First-principles data

* LaTiCuSi in Cmcm, No. 63, without spin polarization: r²SCAN E_f -0.5 eV/atom
* Cu2FeGaS4 in I-42m, No. 121: r²SCAN largest site-resolved magnetic moment 3.50 Bohr magnetons, μ_0M_s 0.00 T, energy change from FM to the most stable non-FM ordering -57 meV per magnetic atom
* Mn5S8 in F-43m, No. 216: HSE06+D3 (remark: the magnetic order is undecided) total magnetic moment per atom 1.5 μB per atom
* HoY3Cu4Ge4 in P6_3mc, No. 186: r²SCAN+rVV10 (remark: 4f moments left out) total magnetic moment per atom 0.0 μB per atom
* Ni3ZrO5 in P2_1/c, No. 14: r²SCAN+U calculated VBM–CBM gap 3.5 eV
* Mg2RhH5 in P4/nmm, No. 129: r²SCAN decomposition energy per H2 released 0.66 eV per molecule, mass of H2 liberated in step 1 per unit mass of starting material 0.64 %
* Li2ReCl6 in P-31m, No. 162: r²SCAN cell volume per atom 21 Å³/atom
* Rb3MnGa2O6(OH)4 in P2: r²SCAN r2SCAN high-frequency relative permittivity 2.69
* Li2Mn(CO3)2(O2) in C2/c, No. 15: r²SCAN+U cell volume per atom 10 Å³/atom
* Re4OsC in Pmm2, No. 25: r²SCAN orientationally averaged coefficient of linear thermal expansion αL at 300 K from fully quasiharmonic r²SCAN calculations 4.8 ppm/°C, absolute ratio of negative- to positive-Grüneisen mode contributions to thermal expansion at 300 K, calculated with r²SCAN 0.00 %
* Mn2O(PO4) in C2/c, No. 15: HSE06 largest site-resolved magnetic moment 4.24 Bohr magnetons, μ_0M_s 0.13 T, energy change from FM to the most stable non-FM ordering -61 meV per magnetic atom
* LuPtIn in P-62m, No. 189: r²SCAN total magnetic moment per atom 0.0 μB per atom
* LiZn2ScS4 in P3m1, No. 156: derived from r²SCAN+rVV10 and from the RPA on formation and cohesion (on r²SCAN's orbitals) −ΔHf/V from the RPA 13.03 kJ/cm³
* GaTi4SbO12 in Fdd2, No. 43: r²SCANh total magnetic moment per atom 0.0 μB per atom
* ordered In0.2Al0.8N in Cc, No. 9: HSE06 total magnetic moment per atom 0.0 μB per atom
* Al2Si in Pmma, No. 51, without spin polarization: r²SCAN E_f 0.1 eV/atom